compound  case  method  ⁶⁷Zn electric quadrupole coupling e²qQ/h [MHz]  integrated spin magnetization in the atom's Voronoi volume [electrons]
wurtzite zinc(II) oxide  ruthenium dopant on a zinc site (Ru_Zn), charge 0, spin 2, about Cs symmetry, nucleus: Zn with 4 O at 1.96 to 1.97 Å, 3.15 Å from the atom with the most spin, mean of 2 alike  PBEsol on HSE06 geometries  -4.56  0.017